Ce2YN3 (Immm)
functional: r2SCAN
magnetic moment: 0.22 μB per atom

CGa2Ti6 (Fm-3m)
functional: r2SCAN
magnetic moment: 0.33 μB per atom